DFT results

BiVSe4 (P-6m2) / PBE+D3(BJ) / net magnetic moment μ 0.16 μ_B/atom
NiSi3P4 (I-42m), +1.5% biaxial strain in the (110) plane / GGA-PBEsol / out-of-plane strain ε⊥ for the (110) orientation -0.913 %
SrNi2As2 (P4/nmm) / MS2 (remark: doubtful) / average DOS within approximately ±0.2 eV of the Fermi level 0.592 states/eV per atom
Zr5C2N3 (C2/m) / r²SCAN / average DOS within approximately ±0.2 eV of the Fermi level 0.266 states/eV per atom